First-principles data

| Formula | Space group | Theory | Result |
|---|---|---|---|
| Au₂Zn₃ | Fdd2 | r2SCAN meta-GGA | interband ε2 (3 eV) 10; interband ε2 (5 eV) 3.2 |
| ScHfAu₆ | C2/m | r2SCAN meta-GGA | interband ε2 (0.5 eV) 59; interband ε2 (0.75 eV) 47; interband ε2 (1 eV) 39; interband ε2 (1.25 eV) 22; interband ε2 (1.5 eV) 16; interband ε2 (2 eV) 11 |
| L10 CuAu | - | r2SCAN meta-GGA | interband ε2 (3 eV) 7.1; interband ε2 (5 eV) 4.7 |
| La6P2TeS3 | C2/m | r²SCAN+rVV10 | interband ε2 (3 eV) 4.8; interband ε2 (5 eV) 7.0 |
| La₄AsP₃ | Cmmm | r²SCAN+rVV10 | interband ε2 (0.5 eV) 11; interband ε2 (0.75 eV) 10; interband ε2 (1 eV) 9.2; interband ε2 (1.25 eV) 8.5; interband ε2 (1.5 eV) 8.1; interband ε2 (2 eV) 8.2 |
| CaAuIn | Pnma | r2SCAN meta-GGA | interband ε2 (3 eV) 9.7; interband ε2 (5 eV) 5.2 |
| Pd₆Cu₂Ge | C2/m | r2SCAN meta-GGA | interband ε2 (3 eV) 9.5; interband ε2 (5 eV) 6.0 |
| Y₃Ga₂Sn₃ | Cmcm | r2SCAN meta-GGA | interband ε2 (0.5 eV) 42; interband ε2 (0.75 eV) 34; interband ε2 (1 eV) 34; interband ε2 (1.25 eV) 33; interband ε2 (1.5 eV) 32; interband ε2 (2 eV) 25 |
| Ca₈MgPt₂ | C2/m | r2SCAN meta-GGA | interband ε2 (3 eV) 3.1; interband ε2 (5 eV) 3.4 |
| Zr₆CuAl | I4/mmm | r2SCAN meta-GGA | interband ε2 (3 eV) 14; interband ε2 (5 eV) 9.1 |
| Y₆BS₅ | C2/m | r2SCAN meta-GGA | interband ε2 (0.5 eV) 13; interband ε2 (0.75 eV) 7.6; interband ε2 (1 eV) 4.2; interband ε2 (1.25 eV) 2.7; interband ε2 (1.5 eV) 3.7; interband ε2 (2 eV) 5.2 |
| Ti4NiIr | P4/mmm | r2SCAN meta-GGA | interband ε2 (0.5 eV) 43; interband ε2 (0.75 eV) 42; interband ε2 (1 eV) 44; interband ε2 (1.25 eV) 37; interband ε2 (1.5 eV) 32; interband ε2 (2 eV) 29 |
| Sr₂InSbP | P2₁/m | r²SCAN+rVV10 | interband ε2 (3 eV) 11; interband ε2 (5 eV) 7.2 |
| Sr₃Au₄Zn₂ | C2/m | r2SCAN meta-GGA | interband ε2 (3 eV) 6.0; interband ε2 (5 eV) 5.3 |
| iridium disulphide | C2/m | r2SCAN meta-GGA | interband ε2 (3 eV) 15; interband ε2 (5 eV) 9.5 |
| KPb(CO₃)₂ | C2/c | r2SCAN meta-GGA | interband ε2 (3 eV) 1.6; interband ε2 (5 eV) 0.49 |